Computed values

| crystal | symmetry | system | functional | unpaired electron number in the q = +1 state | unpaired electron number in the q = 0 state | unpaired electron number in the q = -1 state |
|---|---|---|---|---|---|---|
| tetragonal BaCuSF (barium copper sulfur fluoride) | P4/nmm, #129 | Mn_Cu | r2SCAN with HSE06 band edges | 5 | 4 | 3 |